{"compound": "HfC", "space_group": "P63/mmc, hexagonal", "method": "PBE", "electronic DOS in a window of about ±0.2 eV centered on the Fermi energy [states/eV per atom]": 0.087}
{"compound": "SnSeTe", "space_group": "P3m1, trigonal", "system": "freestanding sheet, 1L", "method": "PBEsol+D3(BJ)", "electronic DOS in a window of about ±0.2 eV centered on the Fermi energy [states/eV per atom]": 0.399}
{"compound": "B32 LiZn", "system": "(111)-oriented surface, film thickness 3.5 Å", "method": "LDA", "electronic DOS in a window of about ±0.2 eV centered on the Fermi energy [states/eV per atom]": 0.279}
{"compound": "lautite (CuAsS)", "system": "(010)-oriented surface, film thickness 7.5 Å", "method": "LDA", "electronic DOS in a window of about ±0.2 eV centered on the Fermi energy [states/eV per atom]": 0.310}